V_S[0] in tetragonal ordered Cd0.75Zn0.25S in P-42m (-0.5% biaxial (001) strain, 32-atom supercell, elemental reference states) was studied in DFT-PBE (remark: doubtful: it includes the strain energy of another functional's geometry), where its E_f equals 1.82 eV.
Within PBE+D3(BJ), a 2D form of orthorhombic SiP2 in Pbam (2L) is found to have an ionization energy of 5.21 eV.
Within DFT (LDA), V_W[0] in hexagonal NbWSe4 in P-6m2 (24-atom simulation cell, with respect to the elemental phases) (remark: doubtful: it includes the strain energy of another functional's geometry) is found to have an E_f of 4.52 eV.
A 2D form of β-GaSe (1-layer slab) was studied in rev-vdW-DF2, where its CBM depth below vacuum equals 4.16 eV. When GaSe (phase not stated) is measured, the electron affinity is 3.35 eV.